Simulation summary

crystal; space group; theory; theoretical bandgap [eV]
RbZnAs; #194; HSE06; 0.96